First-principles data

hexagonal potassium hafnium hydride (K$_{2}$HfH$_{6}$) (space group P$\bar{6}$2m, no. 189), Co-on-Hf substitution (Co$_{Hf}$); r2SCAN with HSE06 band edges (remark: further charges may be stable); number of unpaired electrons in the +3 charge state: 0.00; number of unpaired electrons in the +2 charge state: 1; number of unpaired electrons in the +1 charge state: 0.00; number of unpaired electrons in the 0 charge state: 1; number of unpaired electrons in the -1 charge state: 0.00; number of unpaired electrons in the -2 charge state: 1
ScVO2(SeO3)2 (space group P21/c), Mg on Sc's site; r2SCAN with HSE06 band edges (remark: further charges may be stable); number of unpaired electrons in the 0 charge state: 1; number of unpaired electrons in the -1 charge state: 0.00